Computed values

hexagonal tantalum (P6_3/mmc), substitutional Ti (16-fold site), substituted fraction x = 1/36
functional: PET-MAD-S 1.6 (machine-learned potential)
ΔE_sub: 0.24 eV

orthorhombic copper germanium sulfide (Imm2), substitutional Bi on the Ge site, substituted fraction x = 1/5
functional: DFT-r2SCAN
ΔE_sub: 0.64 eV

monoclinic Mg3Cu8In intermetallic (Cm), substitutional Li on the Cu site (site 1 of 4), substituted fraction x = 1/24
functional: PET-OMat-S (machine-learned potential)
ΔE_sub: -0.13 eV

tetragonal La3Rh2C2N3 (I4/mmm), substitutional Si on the C site, substituted fraction x = 1/10
functional: DFT-r2SCAN
ΔE_sub: -2.12 eV

trigonal Nb2W2S7Te (P3m1), substitutional Sc on the W site (site 2 of 2), substituted fraction x = 1/6
functional: HSE06+D3(BJ)
remark: doubtful: the cells may differ in a second way, such as a distortion that only some of them made, so their differences needn't come from the stated change
ΔE_sub: -0.69 eV

Al2O3 (Pm), Cl substituting for O (site 8 of 9), 1 in 18
functional: DFT-r2SCAN
remark: doubtful
ΔE_sub: 5.35 eV

CuAu-ordered copper indium sulfide (P-4m2), substitutional Hg on the In site, substituted fraction x = 1/8
functional: DFT-r2SCAN
ΔE_sub: 1.48 eV

orthorhombic ScTeS (Cmcm), substitutional Br on the Te site, substituted fraction x = 1/12
functional: DFT-PBEsol
ΔE_sub: -0.95 eV

trigonal SiSb4Te7 (P-3m1), substitutional Bi on the Si site, substituted fraction x = 1/4
functional: rVV10
ΔE_sub: -0.40 eV

rhombohedral In3Ga4P3As4 (R3m), substitutional Ge on the In site (next to 4 As), substituted fraction x = 1/9
functional: DFT-PBEsol
remark: doubtful: it relaxed to a cell whose proportions differ from the given one's by over 8%
ΔE_sub: 0.56 eV

cubic Cu3AsS4 (P-43m), substitutional W on the As site, substituted fraction x = 1/4
functional: optPBE-vdW
ΔE_sub: -1.29 eV

triclinic La6GeAs3S2 (P-1), substitutional P on the As site (site 2 of 2), substituted fraction x = 1/9
functional: DFT (LDA)
remark: doubtful: it includes the strain energy of another functional's geometry
ΔE_sub: -0.03 eV

triclinic MgCu2Zn10 intermetallic (P-1), substitutional Pt on the Cu site (site 2 of 2), substituted fraction x = 1/4
functional: r2SCAN+rVV10
ΔE_sub: -1.21 eV

tetragonal Ag3Al5 intermetallic (P-4m2), substitutional Cd on the Ag site (next to 4 Ag and 8 Al), substituted fraction x = 1/12
functional: AM05
remark: doubtful: it includes the strain energy of another functional's geometry
ΔE_sub: 0.45 eV

MgInAlO4 (Cm), Cd substituting for Al (4-fold site), 1 in 4
functional: DFT-HSE06
remark: doubtful: it includes the strain energy of another functional's geometry
ΔE_sub: 6.38 eV

tetragonal Ga2S2Te (I4_1md), substitutional Ta on the Ga site, substituted fraction x = 1/16
functional: DFT (LDA)
remark: doubtful: it includes the strain energy of another functional's geometry
ΔE_sub: 2.22 eV

monoclinic MgHg4Te5 (magnesium mercury telluride) (Cm), substitutional Al on the Hg site (site 3 of 4), substituted fraction x = 1/12
functional: PET-OMat-S (machine-learned potential)
ΔE_sub: -0.50 eV

cubic Ti6Pt7Al16 intermetallic (Fm-3m), substitutional Pd on the Pt site (site 1 of 2), substituted fraction x = 1/7
functional: TM
ΔE_sub: 0.64 eV

W4S7Te (Pm), Cl substituting for S (site 7 of 7), 1 in 28
functional: PET-OMAD-S+D3(BJ) (machine-learned potential)
ΔE_sub: 0.85 eV

Sc4InAlN6 (Pmm2), Sb substituting for N (site 1 of 6), 1 in 24
functional: DFT-r2SCAN
ΔE_sub: 7.46 eV

monoclinic InGa4Al3As8 (indium gallium aluminum arsenide) (Pm), substitutional Be on the Al site (site 1 of 3), substituted fraction x = 1/6
functional: DFT-r2SCAN
ΔE_sub: 1.22 eV

rhombohedral TaRe3S4Te4 (R3m), substitutional As on the S site (next to 3 Re), substituted fraction x = 1/16
functional: r2SCAN+SOC
ΔE_sub: 1.08 eV

triclinic In4Ga4As3Sb5 (P1), substitutional P on the As site (site 2 of 2), substituted fraction x = 1/6
functional: DFT (LDA)
ΔE_sub: -0.01 eV

A15 Mo3Ge (Pm-3n), substitutional Zn on the Ge site, substituted fraction x = 1/8
functional: DFT-r2SCAN
ΔE_sub: 0.32 eV

MoIr3 (P63/mmc), Cr substituting for Mo, 1 in 6
functional: PET-OMat-S (machine-learned potential)
ΔE_sub: 0.55 eV

ZrTi4N2 (R-3m), W substituting for Ti (site 2 of 2), 1 in 16
functional: r2SCAN+rVV10
ΔE_sub: 1.80 eV

trigonal In5AlSb6 (indium aluminum antimonide) (P3m1), substitutional S on the Sb site (site 4 of 6), substituted fraction x = 1/18
functional: DFT (LDA)
remark: doubtful: it includes the strain energy of another functional's geometry
ΔE_sub: -0.09 eV

rhombohedral CoAuSn6 intermetallic (R-3), substitutional Ni on the Co site, substituted fraction x = 1/4
functional: DFT-HSE06
ΔE_sub: -1.18 eV

trigonal Bi4As2S3 (P-3m1), substitutional Te on the S site (3-fold site), substituted fraction x = 1/12
functional: DFT-r2SCAN
remark: doubtful: it includes the strain energy of another functional's geometry
ΔE_sub: 0.15 eV

monoclinic Pt3Si, substitutional Al on the Si site, substituted fraction x = 1/8
functional: MACE-MPA-0 (machine-learned potential)
ΔE_sub: -0.67 eV

monoclinic MgCd2HgS4 (magnesium cadmium mercury sulfide) (Pm), substitutional Bi on the Mg site, substituted fraction x = 1/4
functional: DFT-PBEsol
ΔE_sub: 3.61 eV

MgPbBr4 (P2/m), Sn substituting for Pb, 1 in 4
functional: HSE06+D3(BJ)
remark: doubtful: it includes the strain energy of another functional's geometry
ΔE_sub: 0.49 eV